Simulation summary

Q: What does DFT (r2SCAN) give for an In atom (bonded to 5 O and 1 H; to 6 O without the defect; 2.19 Å from the defect) at an O vacancy holding two H (charge +2; as one H on metal and a hydroxyl; the missing O was bonded to 3 In and 1 Ga; nearest metals In at 2.2 Å, In at 2.2 Å, In at 2.3 Å, Ga at 2.4 Å and In at 3.1 Å) in amorphous In-Ga-Zn oxide (In:Ga:Zn = 4:1:1) (remark: not checked against measurements; a learned potential made the glass; without the cell's charged background, about 0.2 eV higher per unit of positive charge; with the core hole its sign may differ)?
A: The initial-state In 1s binding-energy shift (relative to its element's mean in the defect-free film) is 0.29 eV and the initial-state In 1s binding-energy shift (relative to the same atom without the defect) is 0.41 eV.

Q: What does DFT (r2SCAN) give for an In atom (bonded to 5 O; to 6 O without the defect; 3.93 Å from the defect) at an O vacancy holding two H (charge 0; as two H on metals; the missing O was bonded to 1 In, 1 Ga and 1 Zn; nearest metals Zn at 2.1 Å, In at 2.1 Å, Zn at 2.7 Å, Ga at 3.0 Å and Ga at 3.1 Å) in amorphous phase of InGaZnO4 (3 K/ps quench) (remark: not checked against measurements; a learned potential made the glass; with the core hole its sign may differ)?
A: The initial-state In 1s binding-energy shift (relative to its element's mean in the defect-free film) is 0.23 eV and the initial-state In 1s binding-energy shift (relative to the same atom without the defect) is 0.69 eV.

Task: estimate the DFT (r2SCAN) result for an In atom (bonded to 5 O; to 4 O without the defect; 2.53 Å from the defect) at interstitial H (charge -1; as a hydroxyl; nearest metals Zn at 2.4 Å, In at 2.5 Å, In at 2.5 Å, In at 2.6 Å and In at 2.9 Å) in In-Ga-Zn oxide (amorphous, 2:3:1 metal atomic ratio) (remark: not checked against measurements; a learned potential made the glass; metals trap two of the electrons, and in HSE06 such forms are almost never as stable as charge +1; includes a lasting rearrangement of the glass; without the cell's charged background, about 0.2 eV higher per unit of positive charge; with the core hole its sign may differ).
Answer: initial-state In 1s binding-energy shift (relative to its element's mean in the defect-free film) 0.17 eV and initial-state In 1s binding-energy shift (relative to the same atom without the defect) -0.34 eV

Task: estimate the DFT (r2SCAN) result for an In atom (bonded to 5 O; to 6 O without the defect; 2.42 Å from the defect) at an O vacancy holding two H (charge 0; as two H on metals; the missing O was bonded to 2 In and 1 Ga; nearest metals Ga at 1.8 Å, In at 2.1 Å, In at 2.4 Å, Ga at 3.4 Å and Zn at 3.5 Å) in amorphous In-Ga-Zn oxide (In:Ga:Zn = 3:1:2) (remark: not checked against measurements; a learned potential made the glass; with the core hole its sign may differ).
Answer: initial-state In 1s binding-energy shift (relative to its element's mean in the defect-free film) -0.21 eV and initial-state In 1s binding-energy shift (relative to the same atom without the defect) 0.21 eV

Task: estimate the DFT (r2SCAN) result for an In atom (bonded to 6 O; to 5 O without the defect; 3.14 Å from the defect) at interstitial H (charge -1; as a hydroxyl; nearest metals In at 2.7 Å, In at 2.8 Å, In at 2.9 Å, In at 3.0 Å and In at 3.1 Å) in a-In2O3 (remark: not checked against measurements; a learned potential made the glass; it may ionize in a larger cell; metals trap two of the electrons, and in HSE06 such forms are almost never as stable as charge +1; without the cell's charged background, about 0.2 eV higher per unit of positive charge; with the core hole its sign may differ).
Answer: initial-state In 1s binding-energy shift (relative to its element's mean in the defect-free film) 0.34 eV and initial-state In 1s binding-energy shift (relative to the same atom without the defect) 0.09 eV

Task: estimate the DFT (r2SCAN) result for an In atom (neighbours O at 2.12, 2.13, 2.15, 2.18, 2.29 and 2.31 Å; nearest metal In at 3.11 Å; 2.67 Å from the defect) at interstitial H (charge +1; as a hydroxyl; nearest metals In at 2.6 Å, In at 2.7 Å, In at 2.8 Å, Ga at 3.0 Å and In at 3.2 Å) in In-Ga-Zn oxide (amorphous, 10:1:1 metal atomic ratio) (remark: not checked against measurements; a learned potential made the glass; without the cell's charged background, about 0.2 eV higher per unit of positive charge; with the core hole its sign may differ).
Answer: initial-state In 1s binding-energy shift (relative to its element's mean in the defect-free film) -0.03 eV and initial-state In 1s binding-energy shift (relative to the same atom without the defect) 0.40 eV

Task: estimate the DFT (r2SCAN) result for an In atom (bonded to 5 O; 3.73 Å from the defect) at interstitial H (charge -1; as a hydroxyl; nearest metals Zn at 2.5 Å, Zn at 2.6 Å, Ga at 2.7 Å, In at 2.8 Å and Ga at 3.0 Å) in In-Ga-Zn oxide (amorphous, 2:1:1 metal atomic ratio) (remark: not checked against measurements; a learned potential made the glass; the structure isn't a minimum in HSE06; metals trap two of the electrons, and in HSE06 such forms are almost never as stable as charge +1; includes a lasting rearrangement of the glass; without the cell's charged background, about 0.2 eV higher per unit of positive charge; with the core hole its sign may differ).
Answer: initial-state In 1s binding-energy shift (relative to its element's mean in the defect-free film) -0.01 eV and initial-state In 1s binding-energy shift (relative to the same atom without the defect) 0.20 eV

Task: estimate the DFT (r2SCAN) result for an In atom (with a share of the trapped electrons; neighbours O at 2.09, 2.21, 2.27 and 2.51 Å; nearest metal In at 2.77 Å; 4.6 Å from the defect) at interstitial H (charge -1; as a hydroxyl; nearest metals Ga at 2.4 Å, Ga at 2.7 Å, In at 2.7 Å, Ga at 2.9 Å and Ga at 3.6 Å) in non-crystalline In-Ga oxide of metal composition In:Ga = 1:5 (remark: not checked against measurements; a learned potential made the glass; metals trap two of the electrons, and in HSE06 such forms are almost never as stable as charge +1; includes a lasting rearrangement of the glass; without the cell's charged background, about 0.2 eV higher per unit of positive charge; with the core hole its sign may differ).
Answer: initial-state In 1s binding-energy shift (relative to its element's mean in the defect-free film) 0.16 eV and initial-state In 1s binding-energy shift (relative to the same atom without the defect) 0.10 eV